First-principles data

non-crystalline Ga-Zn oxide of metal composition Ga:Zn = 1:1, O atom (of a hydroxyl; neighbours Ga at 1.90 Å (which has 5 O), Zn at 2.02 Å (4 O); H at 0.973 Å; 0.97 Å from the defect) at interstitial H (charge +1; as a hydroxyl; nearest metals Ga at 2.4 Å, Ga at 2.4 Å, Zn at 2.5 Å, Zn at 2.6 Å and Zn at 2.9 Å) / LAK on r2SCAN geometries (remark: such values missed their lab check; a learned potential made the glass) / C_Q(¹⁷O) -5.88 MHz / EFG asymmetry parameter η 0.75
amorphous Ga2O3, O atom (bonded to 3 Ga; 3.91 Å from the defect) at interstitial H (charge -1; as a hydroxyl; nearest metals Ga at 2.5 Å, Ga at 2.5 Å, Ga at 2.8 Å, Ga at 2.9 Å and Ga at 3.1 Å) / LAK on r2SCAN geometries (remark: such values missed their lab check; a learned potential made the glass; metals trap two of the electrons) / C_Q(¹⁷O) 3.61 MHz